PdCo3Si4 (R3)
functional: PET-OMat-S (machine-learned potential)
polycrystalline shear modulus in the Voigt-Reuss-Hill approximation: 82.43 GPa
VRH Young's modulus: 217.3 GPa
second-order elastic constant C11: 310.6 GPa
second-order elastic constant C12: 141.0 GPa
second-order elastic constant C13: 139.8 GPa
second-order elastic constant C33: 331.2 GPa